compound & symmetry & method & a-axis lattice constant [Å] & unit-cell parameter b [Å] & c-axis lattice parameter [Å] & ρ [g cm⁻³] & average nearest-neighbor distance [Å] & shortest Se–X distance (X in the first shell) [Å] & measured \\
\hline
K$_{2}$SnSe$_{3}$ & P$\bar{1}$ & DFT (r2SCAN) & 6.939 & 7.651 & 8.683 & 3.544 & 2.795 & 2.475 & density 3.53 g/cm³ (triclinic, single crystal, calculated from X-ray cell) \\